- La3Cu4Sb4O2 (#139): r2SCAN electrons per atom (filled shells, Sb 5s) 1.6, band centre from the Fermi level (filled shells, Sb 5s) -9.73 eV, electrons per atom (filled shells, Sb 5p) 3.8, band centre from the Fermi level (filled shells, Sb 5p) -3.12 eV, electrons per atom (filled shells, O 2p) 4.7, band centre from the Fermi level (filled shells, O 2p) -3.95 eV
- Y2MgRh4Ge3 (#115): r2SCAN electrons per atom (filled shells, Y 4d) 1.9, band centre from the Fermi level (filled shells, Y 4d) -2.68 eV, electrons per atom (filled shells, Rh 4d) 8.5, band centre from the Fermi level (filled shells, Rh 4d) -2.78 eV, electrons per atom (filled shells, Ge 4s) 1.4, band centre from the Fermi level (filled shells, Ge 4s) -9.45 eV
- La4Sb2PN2 (#12): r2SCAN+rVV10 shear modulus 23.1 GPa, Young's modulus 58.5 GPa, Poisson ratio 0.26, density 5.40 g/cm³, hydrostatic bulk modulus 38.1 GPa, universal anisotropy index 1.4
- PrB6 (#221): r2SCAN electrons per atom (filled shells, Pr 5d) 1.7, band centre from the Fermi level (filled shells, Pr 5d) -4.67 eV, electrons per atom (filled shells, B 2p) 2.4, band centre from the Fermi level (filled shells, B 2p) -6.02 eV
- EuNi2Si2 (#139): r2SCAN reflectance (450 nm) 34 %, reflectance (550 nm) 40 %, reflectance (633 nm) 48 %, reflectance (650 nm) 51 %
- VMoSb4 (#8): r2SCAN plasma frequency 1.71 eV, rms Fermi velocity 3.41 ×10⁵ m/s, resistivity times mean free path 64.2 ×10⁻¹⁶ Ω m², lowest plasma frequency 1.14 eV, highest plasma frequency 2.14 eV, resistivity times mean free path along best axis 44.5 ×10⁻¹⁶ Ω m²
- YAuSe2 (#7): HSE06 calculated least direct gap 1.48 eV, calculated band gap with spin-orbit coupling 1.03 eV, calculated least direct gap with spin-orbit coupling 1.39 eV
- Mn6AlGe (#200): r2SCAN plasma frequency 2.14 eV, rms Fermi velocity 2.20 ×10⁵ m/s, resistivity times mean free path 25.5 ×10⁻¹⁶ Ω m²